DFT results

amorphous InGaZnO4, O atom (of a hydroxyl; neighbours Ga at 2.01 Å (which has 5 O), Zn at 2.01 Å (4 O), Zn at 2.10 Å (5 O); H at 0.971 Å; 0.97 Å from the defect) at interstitial H (charge +1; as a hydroxyl; nearest metals Ga at 2.4 Å, Zn at 2.4 Å, Zn at 2.5 Å, Zn at 2.8 Å and Ga at 2.9 Å), 1 eV broadening, energy scale calibrated to ZnO's measured peak by r2SCAN with half a core hole (remark: not checked against measurements; a learned potential made the glass) -> cross-section at the top of the only O K-edge NEXAFS peak 1.31 Mb